DFT results

Q: What does HSE06 on r2SCAN geometries give for an In atom (bonded to 6 O; 2.94 Å from the defect) at an O vacancy holding one H (charge -1; as H on metal; the missing O was bonded to 2 Ga and 1 Zn; nearest metals Zn at 1.5 Å, Ga at 1.7 Å, Ga at 2.1 Å, In at 3.3 Å and In at 3.8 Å) in amorphous InGaZnO4 of low density (5.24 g/cm³) (remark: such values missed their lab check, which had only other elements; a learned potential made the glass; metals trap two of the electrons, and in HSE06 such forms are almost never as stable as charge +1)?
A: The ¹¹⁵In C_Q is -270 MHz.

Task: estimate the HSE result for a nearest-neighbor V_N–V_Ga pair in wurtzite GaN (charge -1, spin 1/2, about C1 symmetry, nucleus: Ga with 4 N at 1.92 to 1.96 Å, 1.92 Å from the atom with the most spin, the higher in isotropic coupling's size of 2 such).
Answer: ⁶⁹Ga nuclear quadrupole coupling eQV_zz/h 11.8 MHz, asymmetry parameter η 0.36, ∫(ρ↑ − ρ↓) dV over the atom's Voronoi cell -0.004 electrons, N_s↑ − N_s↓ in the atom's PAW sphere -0.006 electrons, spin-up minus spin-down p occupation in the atom's PAW sphere -0.011 electrons and atomic d spin population ρ_d (PAW sphere) 0.009 electrons

Task: estimate the r²SCAN result for wurtzite-type AlN with calcium substituted on 8.33% and zirconium on 8.33% of the cation sites ((0001) epitaxial film, +2% biaxial strain, alloy modeled by one Al₄₀Ca₄Zr₄N₄₈ SQS) (remark: not checked against measurements).
Answer: static dielectric constant perpendicular to c at fixed strain 9.41 and static k value along c at fixed strain 11.98

Q: What does HSE06 on r2SCAN+rVV10 geometries give for Pbcn-Hf₀.₅Zr₀.₅O₂ containing 3.12 at.% Al (cation basis) and 1.56 at.% F (anion basis) (zero pressure, one Zr₁₆Hf₁₅AlO₆₃F SQS) (remark: not checked against measurements)?
A: The highest occupied level relative to that of the polar Pca2_1 phase, aligned at the anions is -0.33 eV and the conduction-band offset relative to the polar Pca21 phase (anion-aligned) is 0.09 eV.

Q: What does r2SCAN+rVV10 give for a C atom (in C2H5S; bonded to 2 H, C and S) of the adsorbed product of the step EtSH → SEt* + H* (EtSH dissociates at a bond to H) on clean Mo(110) (adsorbed at an areal density of 0.89/nm²) (remark: the product may have lower forms)?
A: The C-H bond distance is 1.09 angstrom, the length of the C–C bond is 1.51 angstrom, the C-S bond distance is 1.85 angstrom and the height along the surface normal, measured from the adsorbate-free slab's topmost heavy atom is 3.6 angstrom.

Q: What does r2SCAN+rVV10 give for aniline adsorbed on a free monolayer of MoS2 (coverage 0.72 per nm², intact) (remark: not checked against measurements)?
A: The E_ad (negative values indicate attraction to the surface) is -0.64 eV.

Q: What does rev-vdW-DF2//r2SCAN+rVV10 give for gaseous Al(CH3)3 (remark: only r2SCAN+rVV10 has a lab check's verdict)?
A: The ΔE_dim per dimer, negative when the dimer is bound is -0.88 eV.

Q: What does r²SCAN give for C at the Σ5 (310)[001] symmetric tilt grain boundary in fcc Ir (substituting for Ir 1.0 Å from the boundary plane, one solute atom per 0.94 nm²) (remark: this method missed its lab check; the solute relaxes over 1 Å off that site)?
A: The energy change on moving the solute from an interstitial site in bulk Ir to the segregation site is -0.70 eV.

Q: What does r2SCAN ΔSCF give for a Zn atom (neighbours O at 1.91, 1.94, 2.05 and 2.07 Å; nearest metal Zn at 2.86 Å; 2.52 Å from the defect) at interstitial H (charge +1; as a hydroxyl; nearest metals Zn at 2.5 Å, Zn at 2.5 Å, Zn at 2.5 Å, Zn at 2.6 Å and Zn at 2.7 Å) in amorphous ternary oxide containing indium and zinc in a mole ratio of 1 to 3 (remark: not checked against measurements; a learned potential made the glass; without the cell's charged background, about 0.2 eV higher per unit of positive charge)?
A: The Zn 2p core-level binding energy shift relative to the Zn average in the defect-free film is -0.13 eV.

Task: estimate the r²SCAN result for oxygen vacancy near the a-Al₂O₃/a-In₃GaZn₂O₈ interface (interface 2, depth 4.2 Å into a-In₃GaZn₂O₈, 3 indium neighbors) (remark: one site in one model; a metastable level in HSE06; the glass itself may hold the carrier; the same calculation in HSE06 missed its lab check).
Answer: (+1/0) charge transition level above the VBM of amorphous In₃GaZn₂O₈ 1.18 eV

Task: estimate the HISS result for an O vacancy in amorphous In-Ga oxide (In:Ga = 3:1) (180-atom sample no. 6, Fermi level at the conduction band minimum, against ½O2) (remark: a learned potential made the glass; not checked against measurements; corrected for the glass's own relaxation).
Answer: sum of the lowest formation energy and the long-range migration barrier, charge +2 3.71 eV

Q: What does DD-RSH-CAM give for the P_Ti defect in anatase TiO₂ (remark: this method missed its lab check)?
A: The highest stable charge state is 1 e and the minimum stable charge state is 0.00 e.